Calculated properties

At the r²SCAN+U level, Ba4MnTaO8 in Cmmm (remark: elastically unstable) shows an elastic constant (C11) of 197 GPa, an elastic constant (C12) of 68.6 GPa, an elastic constant (C13) of 59.6 GPa, an elastic constant (C22) of 193 GPa, an elastic constant (C23) of 64.9 GPa and an elastic constant (C33) of 198 GPa.
According to r²SCAN+rVV10, C1 Te2 Y4 in C2/m, monoclinic has an elastic constant (C46) of 4.0 GPa.